Calculations on La3Rh2ZnGa2 (Imm2, no. 44) with optB88-vdW (remark: doubtful: it includes the strain energy of another functional's geometry) yield an energy relative to the ordered Amm2 structure of -0.718 meV/atom.

With RPA@r2SCAN, we obtain for B2PN (Cmm2, no. 35) (ordered Pmm2 structure with 67% unlike-atom pairs) an energy relative to the ordered Amm2 structure of 4.617 meV/atom.

Calculations on CaMgZn2Se4 (Pm, no. 6) with hybrid DFT (HSE06) yield an energy relative to the ordered Amm2 structure of -3.943 meV/atom.

Calculations on Ba2Mg6Si2Ge (Imm2, no. 44) with hybrid DFT (HSE06) (remark: doubtful: it includes the strain energy of another functional's geometry) yield an energy relative to the ordered Amm2 structure of 0.055 meV/atom.

With BEEF-vdW, we obtain for CaY2Au2AgIn3 (Cm, no. 8) (remark: doubtful: it includes the strain energy of another functional's geometry) an energy relative to the ordered Amm2 structure of -2.881 meV/atom.

Calculations on Co2RuNiCu3 (Fmm2, no. 42) (ordered I4mm structure with 40% unlike-atom pairs) with DFT (r2SCAN) (remark: doubtful) yield an energy relative to the ordered Amm2 structure of 18.98 meV/atom.

With hybrid DFT (HSE06), we obtain for Ni2BC (P-1, no. 2) (remark: doubtful: it includes the strain energy of another functional's geometry) an energy relative to the ordered Amm2 structure of 15.73 meV/atom.

With hybrid DFT (HSE06), we obtain for Zr2Ti2Fe2As3 (P1, no. 1) (remark: doubtful: it includes the strain energy of another functional's geometry) an energy relative to the ordered Amm2 structure of 8.983 meV/atom.

Calculations on Cd2Hg2SeTe3 (Ima2, no. 46) with DFT (r2SCAN) yield an energy relative to the ordered Amm2 structure of 7.299 meV/atom.

Calculations on WMo2CrC4 (Imm2, no. 44) (ordered Imm2 structure with 44% unlike-atom pairs) with optB88-vdW (remark: doubtful: it includes the strain energy of another functional's geometry) yield an energy relative to the ordered Amm2 structure of 0.045 meV/atom.

Calculations on HfSi3C4 (Amm2) (Imm2 order with 42% unlike pairs) with DFT-LDA yield an energy relative to the ordered Amm2 structure of 0.000 meV/atom.

Calculations on RuPd3Ir2Si3 (Cm) with hybrid DFT (HSE06) (remark: doubtful: it includes the strain energy of another functional's geometry) yield an energy relative to the ordered Amm2 structure of 0.305 meV/atom.

With DFT-LDA, we obtain for GeSn3TeSe3 (Immm) (remark: doubtful: it includes the strain energy of another functional's geometry) an energy relative to the ordered Amm2 structure of 3.339 meV/atom.

Calculations on Mg2Cd2S3Se (Cmm2, no. 35) with hybrid DFT (HSE06) yield an energy relative to the ordered Amm2 structure of -0.815 meV/atom.

Calculations on FeCoB2 (P1) with DFT (r2SCAN) (remark: doubtful: it includes the strain energy of another functional's geometry) yield an energy relative to the ordered Amm2 structure of 14.57 meV/atom.

With WC, we obtain for Mg6SiGe3 (Imma) (remark: doubtful: it includes the strain energy of another functional's geometry) an energy relative to the ordered Amm2 structure of 0.521 meV/atom.

Calculations on Sc2InGaN4 (Ima2, no. 46) with WC (remark: doubtful: it includes the strain energy of another functional's geometry) yield an energy relative to the ordered Amm2 structure of -16.31 meV/atom.

With vdW-DF-cx, we obtain for Zr2IClBr4 (Cm, no. 8) (ordered Cm structure with 67% unlike-atom pairs) (remark: doubtful: it includes the strain energy of another functional's geometry) an energy relative to the ordered Amm2 structure of 1.145 meV/atom.

With DFT (r2SCAN), we obtain for GaSc2N3 (Cmcm, no. 63) (ordered Cmcm structure with 67% unlike-atom pairs) an energy relative to the ordered Amm2 structure of -1.145 meV/atom.

With N12, we obtain for PbSnTe2 (P1, no. 1) (remark: doubtful: it includes the strain energy of another functional's geometry) an energy relative to the ordered Amm2 structure of -0.695 meV/atom.

With hybrid DFT (HSE06), we obtain for La3Ag2NiGa2Sn (Cm, no. 8) (remark: doubtful: it includes the strain energy of another functional's geometry) an energy relative to the ordered Amm2 structure of 3.151 meV/atom.

With OFR2, we obtain for In3GaP2As2 (Cmm2, no. 35) (remark: doubtful: it includes the strain energy of another functional's geometry) an energy relative to the ordered Amm2 structure of -7.069 meV/atom.

Calculations on RbScGaF7 (Immm, no. 71) with BLYP (remark: doubtful: it includes the strain energy of another functional's geometry) yield an energy relative to the ordered Amm2 structure of -9.405 meV/atom.

With DFT (PBEsol), we obtain for InGa2BP4 (Pm, no. 6) an energy relative to the ordered Amm2 structure of -23.47 meV/atom.

Calculations on Ga4As3Bi (P-43m, no. 215) with Hartree-Fock (remark: doubtful: it includes the strain energy of another functional's geometry) yield an energy relative to the ordered Amm2 structure of -9.673 meV/atom.

Calculations on Sc2ZrNiCu2Ga3 (Ima2, no. 46) with HISS (remark: doubtful: it includes the strain energy of another functional's geometry) yield an energy relative to the ordered Amm2 structure of -3.925 meV/atom.

With HSE12s, we obtain for Yb3Ag2HgGe3 (Imm2, no. 44) (remark: doubtful: it includes the strain energy of another functional's geometry) an energy relative to the ordered Amm2 structure of 0.647 meV/atom.

Calculations on Sn2GeSi5 (P1, no. 1) with hybrid DFT (HSE06) yield an energy relative to the ordered Amm2 structure of 5.948 meV/atom.

Calculations on W2Ru4IrPt (P1, no. 1) with hybrid DFT (HSE06) (remark: doubtful: it includes the strain energy of another functional's geometry) yield an energy relative to the ordered Amm2 structure of -3.365 meV/atom.

Calculations on FeRuGa (P21/m, no. 11) with MACE-MPA-0 (machine-learned potential) yield an energy relative to the ordered Amm2 structure of -52.86 meV/atom.

Calculations on GaAl3P2As2 (Cmm2, no. 35) with PBEsol+D3 (remark: doubtful: it includes the strain energy of another functional's geometry) yield an energy relative to the ordered Amm2 structure of 0.307 meV/atom.

Calculations on Cd2HgZnSe4 (Ima2, no. 46) with DFT (PBEsol) yield an energy relative to the ordered Amm2 structure of -1.412 meV/atom.